Computed values

## InGaZnO4 with an amorphous structure, Ga atom (neighbours O at 1.83, 1.84 and 1.92 Å; H at 1.62 Å; nearest metal In at 3.08 Å; 1.62 Å from the defect) at an O vacancy holding one H (charge +1; as H on metal; the missing O was bonded to 2 In and 1 Ga; nearest metals Ga at 1.8 Å, In at 2.2 Å, In at 3.0 Å, Ga at 3.7 Å and Ga at 3.7 Å)
r2SCAN results
remark: such values missed their lab check; a learned potential made the glass; the sign means little, as η is near 1
gallium-71 quadrupolar coupling C_Q: -17.1 MHz
quadrupolar asymmetry parameter ηQ: 0.88